molybdenum hexafluoride [Im3̄m], external pressure of 6 GPa by vdW-DF (remark: without LO-TO splitting) => highest zone-center phonon 773 cm-1
Au4Pb [I4/m] by HSE (remark: doubtful: it relaxed to a cell whose proportions differ from the given one's by over 8%; without LO-TO splitting) => highest zone-center phonon 135 cm-1
potassium palladium sulfide (K₂PdS₂) [Pbam] by PET-OMAD-S (machine-learned potential) (remark: without LO-TO splitting) => highest zone-center phonon 314 cm-1
beta1-potassium hexafluorouranate(IV) by r²SCAN (remark: doubtful; without LO-TO splitting) => highest zone-center phonon 455 cm-1
lutetium aluminum oxide (Lu₃AlO) [Pm3̄m] by MACE-MPA-0 (machine-learned potential) (remark: without LO-TO splitting) => highest zone-center phonon 290 cm-1
indium aluminum oxide (In₆Al₂O) [Fm3̄m] by r²SCAN (remark: without LO-TO splitting) => highest zone-center phonon 201 cm-1
cobalt palladium germanide (Co₅PdGe₃) [Amm2] by MACE-MPA-0 (machine-learned potential) (remark: without LO-TO splitting) => highest zone-center phonon 311 cm-1
RbIrPO₆ [P312] by MACE-MPA-0 (machine-learned potential) (remark: without LO-TO splitting) => highest zone-center phonon 694 cm-1
iron selenide (Fe₉Se₈) [Fm3̄m] by SevenNet-l3i5 (machine-learned potential) (remark: without LO-TO splitting) => highest zone-center phonon 225 cm-1
magnesium cyanamide [I4̄2d] by GGA-PBEsol (remark: without LO-TO splitting) => highest zone-center phonon 2128 cm-1
Y-Ir-Ag-Au compound Y₆Ir₄AgAu [I4/mmm] by GGA-PBEsol (remark: without LO-TO splitting) => highest zone-center phonon 200 cm-1
Al₄BAs₃Sb₂ [Cm] by MACE-MPA-0 (machine-learned potential) (remark: without LO-TO splitting) => highest zone-center phonon 449 cm-1
Zr-Zn-Sn-Al compound ZrZnSnAl [Pmmm] by GGA-PBEsol (remark: without LO-TO splitting) => highest zone-center phonon 303 cm-1
Ca-Mg-Mn-Ga compound CaMgMnGa₂ [P4/mmm] by PET-OMat-S (machine-learned potential) (remark: without LO-TO splitting) => highest zone-center phonon 429 cm-1
Ba-Pd-Ga compound BaPdGa [P2₁/c] by GGA-PBEsol (remark: without LO-TO splitting) => highest zone-center phonon 240 cm-1
Ga₂PAs [P3m1], at the lattice parameters of In₂PAs by GFN1-xTB (tight binding) (remark: without LO-TO splitting) => highest zone-center phonon 257 cm-1